compound; space group; case; functional; remark; result; experiment
alpha-TeO2; P41212; +3% biaxial strain in the (001) plane; r²SCAN; -; "median optical transition energy 6.378 eV; ΔE vs. the undeformed cell 6.111 meV per atom; average in-plane stress (tensile positive) 2.328 GPa"; -
NiPtCo₆; P4/nmm; -; r²SCAN; -; "ρ 11.01 g/cm³; average nearest-neighbor distance 2.492 Å; lattice parameter a 3.600 Å; lattice parameter c 14.14 Å; mean distance between the cobalt site and the 12 closest atoms 2.531 Å"; -
Cs₂LiRhF₆; Fm3̄m; -; r²SCAN; -; cell volume per atom 15.6 Å³/atom; -
Pd7Ge; Fm-3m; -; AM05; -; compression modulus 206 GPa; -
Ba₂ZnAl; Imm2; -; r²SCAN; -; cell volume per atom 32.7 Å³/atom; -
RuPt₄NiSi₄; Amm2; +1% [100] uniaxial strain, lateral dimensions fixed; WC; -; near-Fermi-level density of states (DOS, window half-width ≈ 0.2 eV) 0.490 states/eV per atom; -
ScHfP₂; R3̄m; -; MACE-MPA-0 (machine-learned potential); -; "G_VRH 82.36 GPa; VRH-averaged elastic modulus E 198.7 GPa; C11 222.0 GPa; C12 48.82 GPa; C13 71.43 GPa; C33 186.7 GPa"; -
SnZrVTe6; Cm; -; PET-OMat-S (machine-learned potential); doubtful: it includes the strain energy of another functional's geometry; heat of formation -0.42 eV/atom; -
VTe3; Cmcm; at 0.5 GPa; r²SCAN+D3(BJ); -; cell volume per atom 24.3 Å³/atom; -
Nb₁₅Co; Cmmm; under uniaxial strain of +1.6% in the [010] direction; GFN1-xTB (tight binding); -; cell volume per atom 18.6 Å³/atom; -
Li₂InBiCl₆; R3̄; -; GGA-PBEsol; -; m_h* (harmonic average over directions) 0.692 mₑ; -
NaHTe; P4/nmm; -; HSE06+D3; doubtful: two programs disagree under rev-vdW-DF2; lattice parameter c 4.519 Å; -
Cs₄RbAuO₂Te; P4/mmm; -; rSCAN; doubtful; m_h* (harmonic average over directions) 1.855 mₑ; -
Co₈Ge; I4/mmm; -; r²SCAN; -; magnetization M 1.56 Bohr magnetons per atom; -
CoNi₂Ge; P4/mmm; -; vdW-DF-C09; -; magnetization M 0.22 Bohr magnetons per atom; -
Pt10AlGaAs2; I4/mmm; -; SevenNet-l3i5 (machine-learned potential); -; "C44 54.83 GPa; isotropic Poisson ratio (VRH) 0.392; speed of sound (longitudinal, polycrystalline) 4.012 km/s; speed of sound (shear waves, polycrystal) 1.693 km/s; Θ_D (elastic) 225.6 K"; -
Ta₃MoCo₂Cu₂; P4mm; -; GGA-PBEsol; -; cell volume per atom 14.0 Å³/atom; -
NiO₂F; C222₁; -; GGA-PBEsol; -; "near-Fermi-level density of states (DOS, window half-width ≈ 0.2 eV) 0.560 states/eV per atom; G_VRH 45.06 GPa; VRH-averaged elastic modulus E 117.5 GPa; isotropic Poisson ratio (VRH) 0.304; speed of sound (longitudinal, polycrystalline) 5.735 km/s; speed of sound (shear waves, polycrystal) 3.043 km/s"; -
L12 TiPt₃; Pm3̄m; -; HSE06; -; computed bandgap energy 0.00 eV; -
WMo2TiSe8; P3m1; +3.6% uniaxial strain along [11-20]; HSE06+D3(BJ); -; computed bandgap energy 0.00 eV; -
In₅Al₂As₃Sb₄; R3m; -; PET-OMAD-S (machine-learned potential); -; minimum optical phonon frequency ω_min at the Γ point (imaginary modes negative) 21.46 1/cm; -
Be₂GeSiBi₄; I4̄; -; HSE06; doubtful: it includes the strain energy of another functional's geometry; heat of formation 0.24 eV/atom; -
NaLiSnF₆; P312; -; PET-OMat-S (machine-learned potential); -; cell volume per atom 12.8 Å³/atom; -
Ni₂PdAl; P4/mmm; -; GGA-PBEsol; -; magnetization M 0.16 Bohr magnetons per atom; -
ferroelectric LiNbO₃; -; strained +2.25% in shear between [0001] and [112̄0]; HSE06+BSE; -; "binding energy E_b of the lowest-energy direct exciton 0.611 eV; n(589 nm) with excitonic effects 2.357"; unstrained LiNbO3 (R3c): refractive index = 2.2 (at 1550 nm)
ZnTiO3; R-3; R-3 order with 38% unlike pairs; GGA-PBEsol; -; energy relative to the R3̄ ordering with 25% unlike pairs 28.86 meV per atom; -
C6H6INO; P21; at 1.5 GPa; rVV10; -; m_h* (harmonic average over directions) 1.315 mₑ; -
In2Ga2BAs5; Cm; -1% uniaxial strain along [100]; GGA-PBEsol; -; cell volume per atom 22.4 Å³/atom; -
CaInAlSe₄; I4̄; -; HSE06; -; computed bandgap energy 3.28 eV; -
MnP-type PdSn; -; under uniaxial strain of -1.6% in the [010] direction; PBEsol+DMFT; -; "long-time d-shell moment in the paramagnet (maximum over sites) 0.007 μ_B; largest instantaneous d-shell moment m_inst 0.707 μ_B; quasiparticle mass renormalisation 1.011"; -
TiOF; P4₁2₁2; -; HSE03; -; highest spin magnetic moment among all atomic sites 0.752 μ_B; -
ZnSn₃O₄; P4mm; -; rev-vdW-DF2; -; m_e* 0.47 mₑ; -